We ran B3LYP-D4/C-PCM with no outer waters on [Hf(C₆H₅O₇)(H₂O)₅]+ in water (square antiprismatic, singlet, ligand bound by 1 alcohol O and 2 carboxyl O, protonated at carboxyl O; ligand, in any protonation state: citrate) and found that its highest harmonic frequency is 3825 1/cm.

When iodine trapped by the aluminum vacancy in IrAl (Pm3̄m) (iodine with 8 Ir and 6 Al in its coordination shell) is calculated with r²SCAN (remark: the real crystal is probably full of vacancies, unlike this ideal one), the minimum I-Ir distance is 2.72 angstrom, the minimum I-Al distance is 3.01 angstrom and the off-centre distance of iodine from the closest ideal aluminum site (vacated) is 0.00 angstrom.

We ran r2SCAN on HSE06 geometries on a defect pair of As at the Ge position and F at the O position in rutile GeO₂ (charge +1, spin 1/2, about Cs symmetry, nucleus: O with 2 Ge at 1.88 to 1.89 Å and 1 As at 1.93 Å, 1.93 Å from the atom with the most spin, mean of 2 alike) (remark: this charge is never the stable one) and found that its ¹⁷O quadrupolar coupling constant CQ is 8.09 MHz and its net unpaired spin inside the atomic Voronoi polyhedron is 0.095 electrons.

When the decomposition of SiH₂Cl₂* to SiHCl₂* + H* over silicon-terminated TaSi₂(101̄2) with preadsorbed fluorine (15.7 atoms/nm²) (surface cell area 1.53 nm²) is calculated with RPBE//rev-vdW-DF2 (remark: the layer has a lower arrangement that the search missed; the surface itself rearranges; counts from the reactant's rearranged layer; the search may have missed a lower arrangement of the layer; may include a further rebuilding of the surface), the TS energy vs. gas-phase reactant is 2.58 eV.

When the reaction Ta-N + NH3 → Ta-NH2 + H-N of one molecule with one Ta-N bond in amorphous Ta3N5 (at one 2.04 Å bond picked as typical, with the attacked Ta bonded to 6 N, and the leaving N to 4 Ta at angles of 99°, 112° and 127° to the bond) is calculated with r2SCAN+rVV10 (remark: this method missed its lab check on reaction energies; a learned potential made the glass; other bonds change too; the search is unsure in glasses with a metal; the attacked bond doesn't fully break), the ΔGr (T = 25 °C, pi = 1 bar for every gas) is 1.72 eV, the ΔGr (T = 400 °C, pi = 1 bar for every gas) is 2.39 eV and the ΔGr (T = 900 °C, pi = 1 bar for every gas) is 3.24 eV.

We ran r²SCAN on H_i near the Al₂SiO₅/GaN(0001) interface (2.3 Å into amorphous Al₂SiO₅ from interface 2 (N face, (0001̄), of GaN against Al₂SiO₅), bonded to 2 O at charge +1 and to 1 Al at charge -1, EF at the GaN VBM, vs. H₂ molecules) (remark: one site in one model; not checked against measurements) and found that its formation energy (q = +1) is -1.58 eV and its formation energy (q = -1) is 2.52 eV.

When a cubic-derived (Fm-3m) HfO₂ (100) film with 6 layers of metal ions and vacuum on both sides (after adsorption of 1 H₂O per 25 Å² on each of the two surfaces) is calculated with r2SCAN on r2SCAN+rVV10 geometries (remark: not checked against measurements; the film left that phase as it relaxed, and what it became depends on the search; sensitive to the arrangement of H), the magnitude of the vacuum potential step across the slab is 0.00 eV.

When an O-site vacancy in wurtzite BeO (μ_tot(q = +1) = 1 μB, μ_tot(q = 0) = 0 μB) is calculated with DD-r2SCAN (remark: such values missed their lab check), the emission FWHM at 0 K for electron capture in charge state +1 is 0.93 eV and the luminescence band width at 0 K for capture of a hole by the defect with charge 0 is 1.00 eV.

We ran optB88-vdW//rev-vdW-DF2 on Mo((CH3)3CN)2(N(CH3)2)2 adsorbed on Mo(110) precovered with 24.0 B per nm² (surface cell area 1.75 nm²) (remark: the same calculation in rev-vdW-DF2 missed its lab check on clean surfaces; the search may have missed a lower arrangement of the layer) and found that its change in adsorbate binding energy from the clean surface (positive = weakened, negative = strengthened) is 0.38 eV.

We ran PBE0-D3(BJ)/SMD//B3LYP-D4 with no outer waters on the aqueous conversion of [Ta(C6H4O2)2(OH)(H2O)2] (pentagonal bipyramidal, singlet, ligand bound by 4 phenolic O) to [Ta(C6H4O2)(C6H5O2)(OH)2(H2O)] (octahedral, singlet, ligand bound by 3 phenolic O, protonated at phenolic O) (balanced by liquid water; ligand, in any protonation state: catecholate) (remark: not checked against measurements) and found that its change in standard Gibbs free energy at 25 °C is -7.4 kJ/mol.

When the aqueous hydrolysis of the Si–N bond in the silicon nitride cluster model Si(NH₂)₃–N(SiH₃)₂, assisted by acetic acid (3 additional explicit water molecules, 1 M etchant, associative mechanism) is calculated with ωB97M-V/SMD//B3LYP-D4 (remark: this method missed its lab check; the change with temperature is unreliable; probably overstates the barrier, as another protonated group would leave first; ωB97M-V's Si-N barriers are far below those from measured etch rates), the activation free energy at 80 °C (largest rise from the reactants or any earlier minimum, on or off the pathway) is 60.9 kJ/mol and the log10 k (Eyring, per bond, k in s⁻¹, 80 °C, 1 M etchant) is 3.9.

We ran HSE06 on Sc on Al's site in alpha-Al2O3 (R-3c) (charge +1, spin 1/2, about C1 symmetry, nucleus: O with 3 Al at 1.86 to 2.01 Å, with the most spin) and found that its ¹⁷O HFC principal value Aii (lowest in magnitude) is 49.8 MHz, its ¹⁷O HFC principal value Aii (second largest in magnitude) is 50.2 MHz, its largest-magnitude principal value of the ¹⁷O hyperfine tensor is -241 MHz and its core correction A1c to the ¹⁷O Fermi-contact hyperfine coupling is 81.5 MHz.

We ran r²SCAN on NbN (Fm3̄m) (under uniaxial strain perpendicular to (111), in-plane lattice parameters fixed) (remark: in r2SCAN the structure is unstable, or nearly so, even before it's strained) and found that its E_strain at tensile strain ε = 1.2% is 1.9 meV atom⁻¹, its E_strain at tensile strain ε = 3% is 11.8 meV atom⁻¹, its E_strain at tensile strain ε = 6% is 45.6 meV atom⁻¹, its E_strain at tensile strain ε = 9% is 98.6 meV atom⁻¹, its E_strain at tensile strain ε = 12% is 167.4 meV atom⁻¹ and its E_strain at tensile strain ε = 15% is 248.8 meV atom⁻¹.

When an O atom (of a hydroxyl; neighbours Ga at 1.87 Å (which has 5 O), In at 2.18 Å (6 O); H at 0.984 Å; 0.98 Å from the defect) at interstitial H (charge +1; as a hydroxyl; nearest metals Ga at 2.5 Å, Ga at 2.6 Å, In at 2.7 Å, Ga at 2.7 Å and In at 2.9 Å) in amorphous indium gallium oxide with an atomic In:Ga ratio of 1:2 (broadening = 1 eV, energy calibrated to expt. ZnO peak) is calculated with r2SCAN with half a core hole (remark: not checked against measurements; a learned potential made the glass; includes a lasting rearrangement of the glass), the absolute height of the 1st of 3 peaks in the oxygen K-edge absorption spectrum is 0.72 Mb, the O K-edge XANES peak height (absolute cross section, 2nd of 3 peaks) is 1.35 Mb and the O K-edge absorption cross section at the 3rd of 3 peaks is 1.07 Mb.

When freestanding 2H-MoS₂ (monolayer, 2% biaxial tensile strain) with one adsorbed F atom is calculated with rev-vdW-DF2 (remark: such values missed their lab check), the transition level ε(0/+) measured from the VBM is 0.41 eV, the transition level ε(0/+) measured down from the CBM is 0.90 eV, the CTL (+1/0) w.r.t. vacuum is -5.64 eV, the transition level ε(-/0) measured from the VBM is 0.89 eV, the transition level ε(-/0) measured down from the CBM is 0.42 eV and the CTL (0/-1) w.r.t. vacuum is -5.17 eV.

When randomly distributed substitutional F on Al sites in Al (Fm3̄m) (5.8 defects per 100 lattice sites, static lattice, directionally averaged) is calculated with LDA + Kubo-Greenwood on PBEsol geometries (remark: many defects may have changed form on relaxing), the ρ0 is 18.8 uOhm cm and the ρ_res/c (c = defect concentration) is 3.3 μΩ cm per % of sites.

We ran HSE06 on r2SCAN geometries on an In atom (bonded to 5 O; to 6 O without the defect; 2.24 Å from the defect) at an O vacancy (charge +2; the missing O was bonded to 2 In and 1 Ga; nearest metals In at 2.2 Å, In at 2.2 Å, Ga at 2.9 Å, In at 3.1 Å and Ga at 3.2 Å) in amorphous indium gallium oxide with an atomic In:Ga ratio of 2:1 (remark: such values missed their lab check, which had only other elements; a learned potential made the glass) and found that its ¹¹⁵In quadrupolar coupling constant C_Q is -205 MHz.

We ran r2SCAN+rVV10 on the band of the Si-O stretch of O bonded to Ru and Si (the lower in wavenumber of 2 such; one mode per cell) at the reacting site after the step O-H* + O-Ru(EtCp)* → (O)2Ru* + EtCpH (earlier: Ru(EtCp)(dmpd) binds at O-H and loses dmpd as Hdmpd; dmpd = 2,4-dimethylpentadienyl) on amorphous SiO₂ surface carrying 4.1 × 10¹⁴ OH/cm² (cell area 1.5 nm²) (remark: such values missed their lab check in r2SCAN+rVV10; one small patch, and a learned potential made the glass; the product may have lower forms) and found that its harmonic vibrational frequency is 951 1/cm and its harmonic wavenumber ν̃ of the deuterated analogue (D instead of H) is 951 1/cm.

When the etch step (*Si)2(*SiH)SiH + H2O2(g) → (*Si)(*SiH)SiH(OH) + *Si(OH) (H2O2 breaking the Si-Si back bond; doped with P; P in place of a subsurface Si, two bonds from the site) on hydrogen-passivated Si(100)-2×1 surface with one hydrogen atom on each dimer atom (1.18 nm² surface cell) is calculated with r2SCAN+rVV10 (remark: a state is metallic, and so sensitive to the k-mesh; for very heavy doping, and the dopant's effect is uncertain by about 0.1 eV), the minimum of the two new Si-O bond lengths in the product is 1.68 angstrom and the length of the longer of the two newly formed Si-O bonds in the product is 1.72 angstrom.

We ran transition-state theory with Eckart tunneling on r2SCAN-D4//ωB97X-D3(BJ) on the gas-phase reaction HfCp2Cl2 + cyclo[OSiH2OSiH2OSiH2] → Hf(OSiH2OSiH2OSiH2(cyclo[CHCHCHCHCH]))CpCl2 (second reactant: a molecular model of a siloxane ring of three Si; surface modeled: silica) (remark: not checked against measurements; another of the model's groups binds in the highest saddle, which may lie too low) and found that its log10 k_HPL at 100 °C (k in cm³/molecule/s) is -36.9, its log10 k_HPL at 200 °C (k in cm³/molecule/s) is -32.5, its log10 k_HPL at 300 °C (k in cm³/molecule/s) is -29.6 and its log10 k_HPL at 400 °C (k in cm³/molecule/s) is -27.5.

When Se on As's site in zinc-blende AlAs (F-43m) (in its lowest form at each charge) is calculated with HSE06 (remark: not checked against measurements), the formation enthalpy change ΔHf of the defect (q = +1, EF = E_VBM) at -1.5% hydrostatic volumetric strain is 7 meV, the formation enthalpy change ΔHf of the defect (q = +1, EF = E_VBM) at +1.5% hydrostatic volumetric strain is -6 meV, the formation energy at -2% (001) biaxial strain relative to the unstrained crystal, charge state +1, Fermi level at the valence band maximum is 80 meV, the formation energy at +2% (001) biaxial strain relative to the unstrained crystal, charge state +1, Fermi level at the valence band maximum is 114 meV, the ΔEf (q = +1, EF = E_VBM) at -1% strain under uniaxial stress along [110] is 63 meV and the ΔEf (q = +1, EF = E_VBM) at +1% strain under uniaxial stress along [110] is 28 meV.

We ran r2SCAN ΔSCF on r2SCAN+rVV10 geometries on a C atom (bonded to H, O and 2 C; one of 4 alike) of intact adsorbed Ti(OiPr)4 on clean, distorted cubic TaN(100) surface (surface coverage 0.65 nm⁻²) (remark: not checked against measurements; the thin slab distorts; the surface is metastable, as it has a lower form; the slab is probably too thin, so it may be 0.4 eV off; the hole is probably overscreened in this small cell) and found that its core-level C 1s binding-energy shift (relative to C bonded to H, O and 2 C in gaseous Ti(OiPr)4, after adding the adsorbate-free surface's work function) is -1.06 eV and its final-state (screening) part of the C 1s shift (relative to C bonded to H, O and 2 C in gaseous Ti(OiPr)4, after adding the adsorbate-free surface's work function) is -1.82 eV.

We ran DD-PBE0 on r2SCAN geometries on Ti_i in amorphous HfAl₂O₅ (most stable site in each amorphous cell, cell-averaged) (remark: not checked against measurements; a learned potential made the glass; an electronic state is unsure) and found that its transition level ε(0/3+) measured from the VBM is 5.34 eV.

When gaseous GaCl(NH3) (name: amminechlorogallium) is calculated with G0W0@ωB97X-D3(BJ)//ωB97X-D3(BJ), the vertical ionization energy from occupied level 1 (counted from the HOMO, degenerate levels as one) is 8.7 eV.

When H₂ adsorbed on silicon-terminated IrSi(011) (lattice axes b < a < c) with a precoverage of 8.9 Cl per nm² (surface cell area 1.57 nm²) is calculated with optB88-vdW//rev-vdW-DF2 (remark: the same calculation in rev-vdW-DF2 missed its lab check on clean surfaces), the adsorption energy (negative values indicate binding) is 0.00 eV.

We ran HSE06 on an N vacancy complexed with added chlorine near the interface of a Si₂N₂O film with its Si(001) substrate (Si side of interface 1, d = 0.2 Å) (remark: one site in one model; not checked against measurements) and found that its chlorine binding energy (positive when bound, relative to the free atom) for a charge-conserving reaction at q = 0 is 1.93 eV and its Cl binding energy with respect to the isolated atom, Fermi energy at the conduction-band edge of Si (positive if binding is favourable) is 1.56 eV.

We ran LAK on r2SCAN geometries on Zn₂SnO₄ (P₄₁₂₂), with 6.25% of Zn replaced by Si (1.5 × 10^21 cm^-3) (neutral dopant in a periodic supercell, site coordinated by 4 O, undoped r2SCAN lattice parameters, site symmetry 2, without SOC) (remark: not checked against measurements; another form is close in energy, and other methods may prefer it) and found that its EF − EC (rigid-band approximation, undoped host at the same electron concentration) is 1.902 eV and its Fermi-level DOS of the undoped crystal in the rigid-band approximation (RBA) at the same electron density n is 3.5e+21 per eV per cm³.

We ran rev-vdW-DF2//r2SCAN+rVV10 on the pristine monoclinic ZrO₂(1̄11) slab after adding 10.5 HBr per nm² as adsorbate (1.33 nm² surface cell) (remark: a rebuilt layer, which a real surface needn't reach) and found that its ΔV_vac relative to the unmodified surface, referenced to the bulk-like potential in the slab interior is 0.52 eV.

We ran LAK on r2SCAN geometries on a Zn atom (bonded to 3 O; to 4 O without the defect; 2.22 Å from the defect) at interstitial H (charge -1; as a hydroxyl; nearest metals Zn at 2.2 Å, Zn at 2.4 Å, Zn at 2.5 Å, Zn at 2.5 Å and Zn at 2.6 Å) in amorphous indium zinc oxide with an atomic In:Zn ratio of 1:2 (remark: such values missed their lab check; a learned potential made the glass; it may ionize in a larger cell; metals trap two of the electrons, and in HSE06 such forms are almost never as stable as charge +1; includes a lasting rearrangement of the glass) and found that its electric quadrupole interaction constant C_Q(⁶⁷Zn) is 47.3 MHz.

We ran ωB97M-V//ωB97X-D3(BJ) on the reactant complex of the gas-phase insertion TaBr5 + SiHCl → Ta(SiHBrCl)Br4 (singlet) (remark: not checked against measurements) and found that its enthalpy relative to the separated reactants at 298 K is -104.7 kJ/mol.

We ran r2SCAN + Landauer transport on the fcc Cu Σ9 (114)[11̄0] symmetrical tilt grain boundary containing Ni (taking the place of copper atoms, 0.92 solute atoms per square nanometre) (remark: this method missed its lab check on pure metals' clean boundaries; a lower structure may exist; the solute hardly binds there; the solute's site lies off the boundary plane; may not be converged) and found that its change in specific resistance relative to the clean grain boundary is 0.009 fΩ m², its area-normalized resistance is 0.127 fΩ m², its mean electron reflectivity is 12.6 % and its Landauer–Büttiker conductance per unit area is 0.9902 ×10¹⁵ S/m².

We ran HSE06 (relaxed in HSE06) on O interstitial defect in amorphous InGaZnO₄ (site whose relaxed geometry at charge 0 is a peroxide anion, cation neighbors Ga at 1.95 and 2.16 Å for one O, Zn at 1.99 Å and Ga at 2.03 Å for its partner) (remark: a learned potential made the glass; not checked against measurements, and a related check on crystals missed; one site in one model; includes a lasting rearrangement of the glass) and found that its transition level ε(-/0) measured down from the CBM is -0.11 eV.